the reaction TiCpCl3* → TiCpCl2* + Cl* on Si-terminated C54-TiSi2(111) precovered with 3.7 N(CH3)2 per nm², 1.36 nm² cell
functional: r2SCAN+rVV10//rev-vdW-DF2
remark: the same calculation in rev-vdW-DF2 missed its lab check on clean surfaces' barriers; the layer rearranges into a higher form than its reference, and a lower one may exist
Ea from the adsorbed reactant: 1.18 eV
saddle-point energy with respect to the gaseous reactant: 0.48 eV

reaction Al(iPr-amd)Cl* → Al(iPr-amd)* + Cl* on Al/Cu-terminated θ-CuAl2(101), iPr-amd: N,N'-diisopropylacetamidinate
functional: RPBE//rev-vdW-DF2
remark: the top lies below the separated reactants or products
Ea from the adsorbed reactant: -0.22 eV